Calculated properties

With PET-OMat-S (machine-learned potential), we obtain for Pt4NiAu [P4/mmm] a lowest q = 0 optical phonon frequency ν_opt (minus sign if imaginary) of 50.03 1/cm.

With PET-OMat-S (machine-learned potential), we obtain for HfCo4Ge6 [I-42m] a lowest q = 0 optical phonon frequency ν_opt (minus sign if imaginary) of 71.10 1/cm.

Calculations on Ta4Ir [I4/m] with PET-MAD-S 1.6 (machine-learned potential) yield a lowest q = 0 optical phonon frequency ν_opt (minus sign if imaginary) of 79.62 1/cm.

Calculations on Lu2MoO6 [I-42m] with DFT-PBEsol yield a lowest q = 0 optical phonon frequency ν_opt (minus sign if imaginary) of 71.59 1/cm, an average ε_∞ of 4.346, a direction-averaged n(0) of 2.085 and a signed birefringence (n_ε − n_ω) of -0.032.